Calculated properties

Formula  Space group  System  Functional  Remark  Reciprocal of the direction-averaged inverse hole effective mass [mₑ]
orthorhombic Cs2S3 (cesium sulfide)  Cmc21  on the lattice of Cs2Se3  r²SCAN  doubtful  6.676